Calculated properties

At the DFT-LDA level, a neutral Al vacancy defect (Va(Al)) (site 1 of 2) in V₁₂Al₃Sn (space group Pmmm) (supercell of 32 atoms) shows a mean density of states in a window of roughly ±0.4 eV centred on EF of 1.348 states/eV per atom.